formula & symmetry & case & functional & remark & result & experiment \\
\hline
Co₃PtGe₂Si₂ & No. 6 & - & TPSS & doubtful: it includes the strain energy of another functional's geometry & formation energy from the elements -0.4 eV atom⁻¹ & - \\
CoSrOS & No. 47 & - & DFT (PBE) & - & net spin moment 0.5 μB/atom & - \\
InSbCl3I3 & P3 & - & MACE-MPA-0+D3(BJ) (machine-learned potential) & without LO-TO splitting & top zone-centre optical mode 245 cm^-1 & - \\
anatase-type ZrO₂ & - & - & r2SCAN meta-GGA & - & static dielectric constant κ 15 & ZrO2 (phase not stated): static permittivity 25 (approximate value) \\
Al₇As₄Sb₃ & No. 160 & (0001) in-plane biaxial strain of -3% & DFT (PBE) & - & unit-cell parameter a 4.079 Å; lattice constant c 73.34 Å; ρ 4.024 g/cc; average nearest-neighbor distance 2.515 Å; shortest Al nearest-neighbour distance 2.478 Å; maximum first-shell bond length around aluminum 2.680 Å & - \\
ZnCd₅S₂Se₄ & No. 156 & - & PBE0@PBE & - & theoretical minimum direct energy gap 2.263 eV & - \\
SnK₄S₄ & No. 215 & +1.5% (001) biaxial strain, out-of-plane dimension fixed & DFT (PBE) & - & theoretical minimum direct energy gap 1.845 eV & - \\
ordered Ta₀.₅Nb₀.₅MoCo₄ & No. 156 & -1% uniaxial deformation along [11̄00] & MACE-MPA-0 (machine-learned potential) & - & mean atomic volume 12 Å³/atom & - \\
ordered In₀.₂₅Al₀.₇₅P & No. 6 & under 1.5 GPa & DFT (PBEsol) & - & mean atomic volume 21 Å³/atom & - \\
ordered Sc₀.₇₅Al₀.₂₅N & No. 215 & uniaxial strain ∥ [110]: +1.5%, transverse dimensions constant & DFT (PBEsol) & - & electron effective mass m* 0.47 m_e & - \\
CaF₂ & No. 225 & (001) in-plane biaxial strain of +0.5% & DFT (PBE) & - & strain energy 0.301 meV per atom; ⟨σ∥⟩ (tension positive) 0.860 GPa & - \\
Ag4SnIn & R3 & at 8 GPa & r2SCAN meta-GGA & - & unit-cell parameter a 5.188 Å; lattice constant c 13.87 Å; ρ 10.25 g/cc; average nearest-neighbor distance 2.883 Å; Ag-site bond distance averaged over the first neighbor shell 2.918 Å & - \\
SnCdO₃ & No. 155 & - & DFT (PBE) & doubtful & directionally averaged hole effective mass (harmonic mean) 1.700 m_e & - \\
ordered Hf₀.₅Ti₀.₅Se₂ & No. 65 & - & vdW-DF-cx & - & density of states N(E) averaged over approximately EF ± 0.2 eV 0.150 states/eV per atom & - \\
ordered Mg₀.₂₅Zn₀.₇₅O & No. 156 & (0001) in-plane biaxial strain of -1% & r2SCAN meta-GGA & - & directionally averaged hole effective mass (harmonic mean) 0.784 m_e; strain energy 1.740 meV per atom; ⟨σ∥⟩ (tension positive) -2.274 GPa & - \\
Ga2AlAs3 & P63mc & - & DFT (PBEsol) & - & mean atomic volume 23 Å³/atom & - \\